| formula | symmetry | case | method | remark | result |
|---|---|---|---|---|---|
| Ti3MoRh2 | #164 | (10-10) slab, 11.3 Å film | GAM | - | mean density of states in a window of roughly ±0.2 eV centred on EF 0.693 states/eV per atom |
| Ti3Cu2 | I4/mmm | (110) surface, 4.3 Å film | DFT (LDA) | - | mean density of states in a window of roughly ±0.2 eV centred on EF 1.043 states/eV per atom |
| VSnS2Se2 | #6 | - | rev-vdW-DF2 | - | mean density of states in a window of roughly ±0.2 eV centred on EF 0.456 states/eV per atom; spin polarization near the Fermi level 38.03 %; highest spin moment of any atom 0.684 Bohr magnetons |
| Mg2Tl | #189 | - | hybrid DFT (HSE06) | - | mean density of states in a window of roughly ±0.2 eV centred on EF 0.321 states/eV per atom |
| La9Ga4 | #87 | (110) slab, 8.6 Å film | HSE12s | - | mean density of states in a window of roughly ±0.2 eV centred on EF 0.783 states/eV per atom |
| Ta2Ru3Al | #123 | - | BEEF-vdW | - | mean density of states in a window of roughly ±0.2 eV centred on EF 0.798 states/eV per atom |
| cobalt monogermanide (CoGe) | #62 | (001) slab, 6.0 Å film | DFT (r2SCAN) | - | mean density of states in a window of roughly ±0.2 eV centred on EF 0.665 states/eV per atom |
| CuAu5Sn4 | #79 | (110) slab, 5.9 Å film | r²SCAN+SOC | doubtful | mean density of states in a window of roughly ±0.2 eV centred on EF 0.364 states/eV per atom |
| Ca4IrPt | #15 | (001) slab, 7.8 Å film | DFT (PBEsol) | - | mean density of states in a window of roughly ±0.2 eV centred on EF 0.575 states/eV per atom |
| ZrRh3Ge2 | #194 | (10-10) slab, 3.7 Å film | r²SCAN+SOC | - | mean density of states in a window of roughly ±0.2 eV centred on EF 0.710 states/eV per atom |
| uranium sesquinitride (U2N3) | #164 | (0001) slab, 17.0 Å film | DFT (PBEsol) | - | mean density of states in a window of roughly ±0.2 eV centred on EF 1.062 states/eV per atom; spin polarization near the Fermi level 79.55 %; highest spin moment of any atom 1.149 Bohr magnetons |
| Ta2W2C3Si | #12 | (010) slab, 6.1 Å film | DFT (r2SCAN) | - | mean density of states in a window of roughly ±0.2 eV centred on EF 0.428 states/eV per atom |
| Au3Sb2 | - | (0001) film, about 8 Å thick, with Pt for the outermost Au | WC | - | mean density of states in a window of roughly ±0.2 eV centred on EF 0.550 states/eV per atom |
| YNiSiN | #129 | (100) slab, 7.2 Å film | DFT (r2SCAN) | - | mean density of states in a window of roughly ±0.2 eV centred on EF 0.540 states/eV per atom |
| Ti4InSiC2 | #187 | - | hybrid DFT (HSE06) | - | mean density of states in a window of roughly ±0.2 eV centred on EF 0.290 states/eV per atom |
| PtSbSe | #198 | (001) slab, 12.7 Å film | DFT (r2SCAN) | - | mean density of states in a window of roughly ±0.2 eV centred on EF 0.233 states/eV per atom |
| Ti4NbGa3 | #140 | (100) slab, 10.1 Å film | DFT (r2SCAN) | - | mean density of states in a window of roughly ±0.2 eV centred on EF 0.606 states/eV per atom; spin polarization near the Fermi level 8.51 %; highest spin moment of any atom 1.104 Bohr magnetons |
| CrCoP | #62 | (001) slab, 13.1 Å film | vdW-DF-C09 | - | mean density of states in a window of roughly ±0.2 eV centred on EF 0.974 states/eV per atom; spin polarization near the Fermi level 14.19 %; highest spin moment of any atom 2.800 Bohr magnetons |
| BaAuGa2 | #63 | (001) slab, 10.8 Å film | r²SCAN+SOC | - | mean density of states in a window of roughly ±0.2 eV centred on EF 0.528 states/eV per atom |
| V2Ru | #164 | (10-11) slab, 10.7 Å film | hybrid DFT (HSE06) | - | mean density of states in a window of roughly ±0.2 eV centred on EF 0.607 states/eV per atom |
| CaTl3 | Pm-3m | (311) surface, 8.6 Å film | mBEEF | doubtful | mean density of states in a window of roughly ±0.2 eV centred on EF 0.487 states/eV per atom |
| tetragonal rutile vanadium dioxide | - | (101) slab, 11.9 Å film | DFT (PBEsol) | - | mean density of states in a window of roughly ±0.2 eV centred on EF 0.394 states/eV per atom; spin polarization near the Fermi level 72.41 %; highest spin moment of any atom 1.097 Bohr magnetons |
| L12 MnNi3 | Pm-3m | (311) surface, 5.3 Å film | DFT (PBEsol) | - | mean density of states in a window of roughly ±0.2 eV centred on EF 1.354 states/eV per atom; spin polarization near the Fermi level -26.00 %; highest spin moment of any atom 3.745 Bohr magnetons |
| CoNi2Al2 | - | (10-11) film, about 9 Å thick (on the ordered crystal's own axes), with Si for the outermost Al | DFT (PBEsol) | - | mean density of states in a window of roughly ±0.2 eV centred on EF 0.872 states/eV per atom; spin polarization near the Fermi level -19.87 %; highest spin moment of any atom 0.503 Bohr magnetons |
| TiCu2 | #191 | (10-10) slab, 7.3 Å film | DFT (r2SCAN) | - | mean density of states in a window of roughly ±0.2 eV centred on EF 0.957 states/eV per atom |
| MoNi2Zn | - | (110) film, about 7 Å thick, with Ti for the outermost Mo | HISS | - | mean density of states in a window of roughly ±0.2 eV centred on EF 0.491 states/eV per atom |
| FeRh2Al3 | #123 | - | DFT (r2SCAN) | - | mean density of states in a window of roughly ±0.2 eV centred on EF 0.361 states/eV per atom |
| Co3Si | #59 | (100) slab, 4.0 Å film | HSEsol | - | mean density of states in a window of roughly ±0.2 eV centred on EF 0.247 states/eV per atom; spin polarization near the Fermi level 14.30 %; highest spin moment of any atom 2.086 Bohr magnetons |
| Ir2Sn3 | C2/c | (100) surface, 9.9 Å film | DFT (PBEsol) | - | mean density of states in a window of roughly ±0.2 eV centred on EF 0.499 states/eV per atom |
| Mg4La2AuAg | Amm2 | - | hybrid DFT (HSE06) | - | mean density of states in a window of roughly ±0.2 eV centred on EF 0.515 states/eV per atom |
| Y2Rh2Zn | #15 | (100) slab, 14.3 Å film | DFT (PBEsol) | - | mean density of states in a window of roughly ±0.2 eV centred on EF 0.569 states/eV per atom |
| Pd7GaAs2 | I4/mmm | (100) surface, 7.9 Å film | DFT (r2SCAN) | - | mean density of states in a window of roughly ±0.2 eV centred on EF 0.397 states/eV per atom |